Calculated properties

Crystal & Case & Method & Remark & Result \\
\hline
Cl_O in a-InGaZnO₄ & EF = E_CBM, μ referenced to ½Cl₂ and ½O₂ & HSE06 (relaxed in HSE06) & a learned potential made the glass; not checked against measurements & root-mean-square deviation of the formation energy from its site average, charge +1 0.67 eV \\
O-vacancy defect in an a-In-W-O film composition of In:W = 5:1 (atomic) & EF = E_CBM, μ = ½E(O₂) & DD-PBE0 & a learned potential made the glass; not checked against measurements; single trapped electrons weren't searched, and may be lower in hybrids; at some sites another trap is over 1 eV lower & root-mean-square deviation of the formation energy from its site average, charge 0 0.80 eV \\